Simulation summary

Q: What does DFT (r2SCAN) give for Hf at the Si position paired with a H interstitial defect in alpha-quartz SiO₂ (P3₂21) (defect charge -1, C1 point symmetry)?
A: The H–Si bond length at the defect (72-site supercell, single k-point) is 1.744 Å and the net integrated spin magnetization is 0 μ_B.

Q: What does LAK on r2SCAN geometries give for a Ga atom (bonded to 4 O; 3.80 Å from the defect) at an O vacancy holding two H (charge +2; as one H on metal and a hydroxyl; the missing O was bonded to 1 In and 3 Zn; nearest metals Zn at 2.0 Å, Zn at 2.0 Å, In at 2.1 Å, Zn at 2.4 Å and Zn at 3.6 Å) in amorphous In-Ga-Zn oxide (In:Ga:Zn = 1:1:2) (remark: such values missed their lab check; a learned potential made the glass)?
A: The C_Q(⁷¹Ga) is -14.5 MHz.

Q: What does r2SCAN+rVV10 give for rock salt AlN with Ca on 25% of the cation sites and V on 12.5% of the cation sites (stress-free, one quasi-random Al30Ca12V6N48 cell)?
A: The ECN(N) is 3.9 and the average bond length l_av of N is 1.991 Å.

Q: What does harmonic transition-state theory on RPBE//rev-vdW-DF2 give for the decomposition of surface-bound NH₂N to surface-bound NH₂ and nitrogen adatom on Ir(111)?
A: The log10 of the forward rate coefficient in s⁻¹ at 200 °C is 6.3, the log10 of the forward rate coefficient in s⁻¹ at 300 °C is 7.5, the log10 of the forward rate coefficient in s⁻¹ at 400 °C is 8.3 and the log10 of the reverse rate constant in s⁻¹ at 300 °C, per site at unit coverages is 0.3.

Task: estimate the DFT (r2SCAN) result for an In atom (with a share of the trapped electrons; neighbours O at 2.11, 2.24, 2.24 and 2.27 Å; nearest metal In at 2.87 Å; 3.12 Å from the defect) at interstitial H (charge -1; as a hydroxyl; nearest metals In at 2.6 Å, In at 2.7 Å, In at 3.0 Å, In at 3.1 Å and In at 3.2 Å) in a-In₂O₃ (remark: such values missed their lab check, which had only other elements; a learned potential made the glass; it may ionize in a larger cell; metals trap two of the electrons, and in HSE06 such forms are almost never as stable as charge +1; includes a lasting rearrangement of the glass).
Answer: ¹¹⁵In NQCC (C_Q) 293 MHz and η_Q 0.63

Q: What does PBEsol ΔSCF on r2SCAN+rVV10 geometries give for a Cl atom (bonded to Si, and to Rh of the surface) of intact adsorbed SiMe3Cl on bare Rh(111) (coverage 1.01 per nm²) (remark: its lab check passed, but had no case like this; at best metastable, as a reacted form is lower)?
A: The Cl 2p3/2 core-level binding energy (CLBE, Fermi-level reference, aligned to one measured peak) is 199.48 eV.

Task: estimate the r2SCAN-D4//ωB97X-D3(BJ) result for the gas-phase dissociative electron attachment e⁻ + OsCl → Os + Cl⁻ (remark: not checked against measurements; includes a large, rough spin-orbit shift).
Answer: thermodynamic energy threshold E_thr at 0 K 0.39 eV

Task: estimate the HSE06-D3(BJ)//r2SCAN+rVV10 result for the reaction [CHO2]* + Ru(tmm)(CO)3 → [CHO2]Ru(tmm)(CO)2* + CO (Ru(tmm)(CO)3 = tricarbonyl(trimethylenemethane)ruthenium) at a full inhibitor layer of HCOOH (bound by HCOOH + NH2* → CHO2* + NH3; 4.3 per nm²) on amorphous Si₃N₄ surface with 4.3 NH₂ nm⁻² and 4.3 NH nm⁻² (slab cell with a surface area of 1.16 nm²) (remark: not checked against measurements; its edge-sharing tetrahedra may be unusually reactive; one patch of a glass that a learned potential made; the slab has a lower form).
Answer: reaction energy before product desorption, relative to the separated reactants 0.66 eV and reaction energy from the separated reactants to the separated products 0.91 eV